First-principles data

Calculations on SrCu3Ga2 (space group Cmcm) with DFT (r2SCAN) yield a G of 35 GPa and a tensile modulus of 91 GPa.
Calculations on Ca5La3Se8 (space group R-3m) with DFT (r2SCAN) yield a G of 35 GPa and a tensile modulus of 88 GPa.